Computed values

[N12] CsSnBi (space group P63mc), (10-10) surface, 11.9 Å film: calculated bandgap energy = 0.0 eV
[MVS] columbite-type tin dioxide, Mn substitutional on Sn, 12.5% Mn: net magnetic moment of the simulation cell (spin only) = 2.999 μB, largest atomic spin magnetic moment = 2.998 μB
[DD-RSH-CAM] γ-tellurium dioxide, P substitutional on O (next to 1 Te), 12.5% P: calculated E_gap (HOMO-LUMO) = 2.058 eV, net magnetic moment of the simulation cell (spin only) = 1 μB, largest atomic spin magnetic moment = 0.562 μB
[r²SCAN] copper silicide (Cu3Si2) (space group R-3m, rhombohedral), neutral vacancy on the Si sublattice, 35-atom cell: average nearest-neighbor outward relaxation at the defect site = -0.044 Å, max. displacement of host atoms = 0.118 Å
[PBEsol+DMFT] Ru3FeGa2 intermetallic (space group P4/mmm, tetragonal): largest long-lived d-shell local moment in the paramagnetic state = 2.368 μB, largest unscreened (instantaneous) d-shell local moment = 2.667 μB
[vdW-DF3-opt1] Zr4Ti7VMo4 intermetallic (space group I4/mmm, tetragonal), middle pair: electronic DOS in a window of about ±0.4 eV centered on the Fermi energy = 1.412 states/eV per atom
[HSE] CdAg2SiS3Se(010) surface (space group Cm, monoclinic), 11.7 Å film: nearest-neighbor distance averaged over all atoms = 2.292 Å, geometric slab thickness excluding atomic radii = 11.60 Å, min. internuclear distance = 2.059 Å
[r²SCAN+SOC] TaH2 (space group Fm-3m), (111) surface, 5.2 Å film: vacuum work function = 4.3 eV
[GGA-PBEsol] Y5SiSe5(100) surface (space group C2/m, monoclinic), 18.2 Å film: electronic DOS in a window of about ±0.2 eV centered on the Fermi energy = 0.282 states/eV per atom
[PET-OMat-S (machine-learned potential)] strontium calcium vanadium oxide (Sr2CaV2O8) (space group Cm, monoclinic): cell volume per atom = 14 Å^3/atom
[HSE] Au4CuGa2 intermetallic (space group Pbam, orthorhombic), neutral antisite Ga on the Cu sublattice, 28-atom cell, from the pure elements (remark: doubtful: it includes the strain energy of another functional's geometry): energy of formation = 0.0 eV
[r²SCAN+SOC] Li2CuSn2 intermetallic (space group I41/amd, tetragonal), (101) face, 8.6 Å film: vacuum work function = 3.7 eV
[r²SCAN+D3(BJ)] Sn3TiS6Te2 (space group P3m1, trigonal), neutral vacancy on the S sublattice (site 5 of 6), 36-atom cell: electronic DOS in a window of about ±0.4 eV centered on the Fermi energy = 0.262 states/eV per atom
[PBEsol+SOC] iron hafnium silicide (Fe2HfSi2) (space group Pbcm, orthorhombic), (010) face, 3.5 Å film: electronic DOS in a window of about ±0.2 eV centered on the Fermi energy = 0.708 states/eV per atom, largest atomic spin magnetic moment = 1.412 μB, maximum absolute m_orb over all atomic sites = 0.055 μB
[r²SCAN] Sc2RuZn4 (space group P4/nmm), Cd substituting for Zn, 1 in 16: ΔE_sub = 0.6 eV
[HSE] Nb4Ta2C3N3 (space group P-3m1, trigonal): electronic DOS in a window of about ±0.4 eV centered on the Fermi energy = 0.250 states/eV per atom
[MS1] ScZrPtPd (space group F-43m), (110) surface, 7.0 Å film: electronic DOS in a window of about ±0.2 eV centered on the Fermi energy = 0.572 states/eV per atom
[GGA-PBEsol] TiIrAl2 intermetallic (space group I-4m2, tetragonal): electronic DOS in a window of about ±0.2 eV centered on the Fermi energy = 0.461 states/eV per atom, avg. Fermi velocity vF = 4.392 10⁵ m/s
[SevenNet-l3i5+D3(BJ) (machine-learned potential)] SnGaAlMgAs4 (space group I-4, tetragonal): ΔHf = -0.3 eV/atom
[r²SCAN+SOC] TiAl3-type InPd3, W substitutional on Pd (site 2 of 2), 1 in 24: electronic DOS in a window of about ±0.4 eV centered on the Fermi energy = 0.492 states/eV per atom
[HSE] Pt6Ba2GeAs(11-20) surface (space group R-3m, rhombohedral), 10.0 Å film: calculated bandgap energy = 0.0 eV
[PET-OMat-S (machine-learned potential)] Ca3Pd2Au intermetallic (space group Cmmm, orthorhombic): lowest zone-center optical phonon frequency (negative if imaginary) = 26.24 1/cm
[r²SCAN+SOC] Pd3CuIn2 (space group P4/mmm), (101) surface, 9.2 Å film: vacuum work function = 4.3 eV
[GGA-PBEsol] lanthanum zirconium niobium nitride (LaZrNbN3) (space group P21/m, monoclinic): lowest zone-center optical phonon frequency (negative if imaginary) = 120.2 1/cm